Calculated properties

Fe2Co5Pd3 (P3m1) / EAM (force field) / Hill shear modulus 54.29 GPa / Hill Young's modulus E_H 147.2 GPa / elastic modulus C11 242.8 GPa / elastic modulus C12 152.5 GPa / elastic modulus C13 112.7 GPa / elastic modulus C33 284.9 GPa
Co2Ni2Al3 (R-3m), +2.4% biaxial strain in the (0001) plane, other dimensions held / PW91 / average DOS within approximately ±0.2 eV of the Fermi level 1.089 states/eV per atom / spin polarization near the Fermi level -44.31 % / largest local magnetic moment (spin contribution) 1.146 μB
SnSi5C6 (R3) / revTPSS / orientationally averaged effective hole mass (harmonic average) 0.631 m0
Ru3Co5 (Pmm2), on the lattice of Fe3Co5 / revTPSS / average DOS within approximately ±0.2 eV of the Fermi level 1.135 states/eV per atom / spin polarization near the Fermi level -21.88 % / largest local magnetic moment (spin contribution) 1.679 μB
In3Al2As2Sb3 (Imm2), -0.75% biaxial strain in the (001) plane / PBE / energy relative to the unstrained structure 0.770 meV atom⁻¹ / direction-averaged in-plane stress σ_ip (positive for tension) -0.529 GPa
Nb6AlSb (Pm-3) / PBEsol / mass per unit volume 8.381 g cm⁻³ / average nearest-neighbor distance 2.633 Å / a 5.191 Å / mean distance d_avg of the 12 nearest atoms from the Sb site 2.914 Å
beta-lithium aluminide / revPBE / volume 16.4 Å³ per atom
rubidium hexachlorohafnate (Fm-3m), on the lattice of Cs2HfCl6 / PBE / Hill shear modulus 3.39 GPa / Hill Young's modulus E_H 8.47 GPa / elastic modulus C11 10.10 GPa / elastic modulus C12 3.37 GPa / elastic modulus C44 3.41 GPa